PBEsol run on rhombohedral Zn₄CdS₃Se₂ (R3m), in the MgZn₄S₃Se₂ lattice (remark: without LO-TO splitting) finished: top zone-centre optical mode = 343 cm⁻¹
HSE06 run on cubic zinc silicide (Zn₂Si) (Fm3̄m), under biaxial strain of +2% in the (001) plane, other dimensions fixed (remark: without LO-TO splitting) finished: top zone-centre optical mode = 208 cm⁻¹
HSE03 run on NiB (Cmcm) (remark: without LO-TO splitting) finished: top zone-centre optical mode = 796 cm⁻¹
r²SCAN run on monoclinic strontium magnesium tin nitride (SrMg₃SnN₄) (Cm), +2.25% (001) biaxial strain (remark: without LO-TO splitting) finished: top zone-centre optical mode = 712 cm⁻¹
HSE06 run on IrCu3 (Pmmm) (remark: without LO-TO splitting) finished: top zone-centre optical mode = 217 cm⁻¹
PBEsol run on tetragonal Ga₂NAs (P4̄m2), [110], [001] shear strain component = +1.5% (remark: without LO-TO splitting) finished: top zone-centre optical mode = 503 cm⁻¹
PBEsol run on B2 AlRh, -1% (110) biaxial strain (remark: without LO-TO splitting) finished: top zone-centre optical mode = 310 cm⁻¹
rVV10 run on trigonal TiZr₂Se₃Te₃ (P3m1) (remark: without LO-TO splitting) finished: top zone-centre optical mode = 245 cm⁻¹
r²SCAN run on tetragonal barium copper indium silicide (BaCuInSi₂) (I4̄m2) (remark: without LO-TO splitting) finished: top zone-centre optical mode = 375 cm⁻¹
PBEsol run on hexagonal GeC (P6̄m2), -2% (0001) biaxial strain (remark: without LO-TO splitting) finished: top zone-centre optical mode = 951 cm⁻¹
r²SCAN run on tetragonal SrSn₄ intermetallic (I4/mmm) (remark: without LO-TO splitting) finished: top zone-centre optical mode = 164 cm⁻¹
rVV10 run on 4Ha-TaSe₂, -3% (0001) biaxial strain (remark: without LO-TO splitting) finished: top zone-centre optical mode = 268 cm⁻¹
PBEsol run on orthorhombic strontium calcium iridium germanide (SrCaIr₄Ge₄) (Cmmm), +0.5% (001) biaxial strain (remark: without LO-TO splitting) finished: top zone-centre optical mode = 265 cm⁻¹
rVV10 run on triclinic C₂F₆O₃ (P1̄), at 6 GPa (remark: without LO-TO splitting) finished: top zone-centre optical mode = 1219 cm⁻¹
HSE06 run on hexagonal molybdenum phosphide (Mo₂P₃) (P6̄m2), +0.75% (0001) biaxial strain (remark: without LO-TO splitting) finished: top zone-centre optical mode = 587 cm⁻¹
r²SCAN run on ScSbS2 (P1) (remark: without LO-TO splitting) finished: top zone-centre optical mode = 346 cm⁻¹
HSE12s run on TaNiSi (F-43m), at 20 GPa (remark: without LO-TO splitting) finished: top zone-centre optical mode = 364 cm⁻¹
r²SCAN run on AlTa₂C MAX phase (remark: without LO-TO splitting) finished: top zone-centre optical mode = 667 cm⁻¹
PBEsol run on monoclinic Fe₂Y₂CSi₂ (C2/m), at 1.5 GPa (remark: without LO-TO splitting) finished: top zone-centre optical mode = 885 cm⁻¹
rVV10 run on PdSiS3 (C2/m), -2.25% uniaxial strain along [010], other dimensions held (remark: without LO-TO splitting) finished: top zone-centre optical mode = 549 cm⁻¹
PBEsol run on hexagonal scandium germanide (Sc₂Ge) (P6₃/mmc) (remark: without LO-TO splitting) finished: top zone-centre optical mode = 271 cm⁻¹
PBEsol run on rhombohedral C₃Si₅ (R3m) (remark: without LO-TO splitting) finished: top zone-centre optical mode = 817 cm⁻¹
r²SCAN run on tetragonal Pd₅Sn₇ intermetallic (I4mm) (remark: without LO-TO splitting) finished: top zone-centre optical mode = 199 cm⁻¹
MACE-MPA-0 (machine-learned potential) run on CdZnGe2Bi4 (I-4) (remark: without LO-TO splitting) finished: top zone-centre optical mode = 168 cm⁻¹